Simulation summary

AsSe4Ta [Cmmm, #65]; PBEsol; density: 6.580 g cm⁻³; mean nearest-neighbour distance: 2.557 Å; unit-cell parameter a: 8.792 Å; cell length b: 8.956 Å; c: 3.665 Å; ⟨d⟩ from the Se site to its 3 NNs: 2.593 Å
CaPbZr2O6 [P4/mmm]; PBEsol; density: 6.235 g cm⁻³; mean nearest-neighbour distance: 2.228 Å; unit-cell parameter a: 5.829 Å; c: 4.121 Å; ⟨d⟩ from the Zr site to its 6 NNs: 2.061 Å
rutile-type palladium(II) fluoride; PBEsol; density: 5.983 g cm⁻³; unit-cell parameter a: 4.814 Å; c: 3.458 Å; ⟨d⟩ from the Pd site to its 6 NNs: 2.145 Å [lab value: density 5.76 g/cm³ (tetragonal, 298 K), a = 4.94, c = 3.387 Å (rutile type)]
BIn2Sb3 [Imm2, #44]; PBEsol; density: 5.977 g cm⁻³; mean nearest-neighbour distance: 2.466 Å; unit-cell parameter a: 4.221 Å; cell length b: 12.84 Å; c: 6.210 Å; ⟨d⟩ from the B site to its 4 NNs: 2.346 Å